r2SCAN+rVV10 predicts that K₂NiOsO₆ in Fm3̄m, no. 225 has a magnetic moment per atom of 0.00 μ_B/atom.
r2SCAN gives Nb6Mn16Si7 in Fm-3m a magnetic moment per atom of 0.16 μ_B/atom.
r2SCAN gives boron phosphate in I4̄3d, no. 220 a magnetic moment per atom of 0.00 μ_B/atom.
r2SCAN predicts that TiTaO₄ in I4̄m2, no. 119 (remark: the magnetic order is undecided) has a magnetic moment per atom of 0.13 μ_B/atom.
r2SCAN+rVV10 gives LiCuTiBr6 in P1 a magnetic moment per atom of 0.00 μ_B/atom.
r2SCAN+rVV10 gives Sr₄PbO₅ in C2/m, no. 12 a magnetic moment per atom of 0.00 μ_B/atom.
PBE gives KCuSe in Pnma a magnetic moment per atom of 0.00 μ_B/atom.
r2SCAN gives LaRh2Pt3 in P6/mmm a magnetic moment per atom of 0.00 μ_B/atom.
r2SCAN gives La₂Ag₂O₅ in Pbam, no. 55 a magnetic moment per atom of 0.00 μ_B/atom.
r2SCAN gives Li₃CuNbO₅ in P1̄, no. 2 (remark: the magnetic order is undecided) a magnetic moment per atom of 0.00 μ_B/atom.
HSE06 predicts that magnesium boron nitride in P6̄m2, no. 187 has a magnetic moment per atom of 0.00 μ_B/atom.
r2SCAN gives CsBSe3 in P21/c a magnetic moment per atom of 0.00 μ_B/atom.
r2SCAN+rVV10 gives Pd₃Br₂Cl₄ in C2/m, no. 12 a magnetic moment per atom of 0.00 μ_B/atom.
r2SCAN gives Ti₂Ni₉Ge in R3̄m, no. 166 a magnetic moment per atom of 0.00 μ_B/atom.
r2SCAN+rVV10 predicts that Cu₂IO₆ in P2/m, no. 10 has a magnetic moment per atom of 0.00 μ_B/atom.
r2SCAN predicts that WSbO5F in Cc has a magnetic moment per atom of 0.00 μ_B/atom.
r2SCAN gives ordered NaBr₁.₅Cl₀.₅ in R3̄m, no. 166 a magnetic moment per atom of 0.00 μ_B/atom.
r2SCAN gives MnFeCoGe₂ in Pmma, no. 51 a magnetic moment per atom of 1.40 μ_B/atom.
r2SCAN predicts that CdInV₂O₆ in Pmn2₁, no. 31 has a magnetic moment per atom of 0.00 μ_B/atom.
r2SCAN predicts that KMn₂F₆ in C2, no. 5 (remark: the magnetic order is undecided) has a magnetic moment per atom of 1.00 μ_B/atom.
r2SCAN gives CaPbTi₂O₆ in P4mm, no. 99 a magnetic moment per atom of 0.00 μ_B/atom.
r2SCAN+U gives BaCo4GeO7 in F-43m a magnetic moment per atom of 0.00 μ_B/atom.
r2SCAN predicts that ZrNi₃Be₂ in P6/mmm, no. 191 has a magnetic moment per atom of 0.00 μ_B/atom.
r2SCAN+rVV10 gives Sr₂Mn₂SbAs₃ in Imm2, no. 44 a magnetic moment per atom of 0.00 μ_B/atom.